Computed values

formula & system & theory & remark & enthalpy at 298 K relative to the separated reactants [kJ/mol] \\
\hline
intermediate complex in the ligand exchange MoOCl$_3$ + AlH$_3$ → MoH(O)Cl$_2$ + AlH$_2$Cl in the gas phase & doublet, with both the old and the new bonds & PBE0-D3(BJ)//ωB97X-D3(BJ) & not checked against measurements & -154.1 \\
gas-phase encounter complex of Si(CH$_3$)$_3$(OCH$_3$) and HOSiH$_2$OSiH$_2$OH leading to Si(CH$_3$)$_3$(OSiH$_2$OSiH$_2$OH) and CH$_3$OH & singlet; path: proton relay through the neighboring OH; second reactant: a molecular model of a pair of neighbouring silanols; surface modeled: silica & PBE0-D3(BJ)//ωB97X-D3(BJ) & not checked against measurements & -50.3 \\
the reactant complex of the gas-phase oxidative addition IrCl(CO)2 + H2O → IrH(OH)Cl(CO)2 & singlet & r²SCAN-D4//ωB97X-D3(BJ) & not checked against measurements & -104.5 \\
the reactant complex of the gas-phase reaction HfCpCl3 + cyclo[OSiH2OSiH2] → Hf(OSiH2OSiH2Cl)CpCl2 & singlet; second reactant: a molecular model of a siloxane ring of two Si; surface modeled: silica & PBE0-D3(BJ)//ωB97X-D3(BJ) & not checked against measurements & -70.0 \\
intermediate in the insertion reaction HfF$_4$ + SiH$_2$ → Hf(SiH$_2$F)F$_3$ in the gas phase & singlet, both breaking and forming bonds present & PW6B95-D3(BJ)//ωB97X-D3(BJ) & not checked against measurements & -123.5 \\
pre-reaction complex of the gas-phase silylation AlF$_3$ + SiH$_2$Cl$_2$ → Al(SiHCl$_2$)F$_2$ + HF & multiplicity = 1 & ωB97M-V//ωB97X-D3(BJ) & not checked against measurements & -59.0 \\
reactant complex of the gas-phase oxidative addition Ir(MeCp) + CH3OH → IrH(CH3O)(MeCp) & triplet multiplicity & PW6B95-D3(BJ)//ωB97X-D3(BJ) & not checked against measurements; strong spin-orbit coupling is left out & -96.0 \\
the reactant complex of the gas-phase ligand exchange IrCl3 + Si2H6 → IrHCl2 + SiH3SiH2Cl & triplet & r²SCAN-D4//ωB97X-D3(BJ) & not checked against measurements; strong spin-orbit coupling is left out & -141.6 \\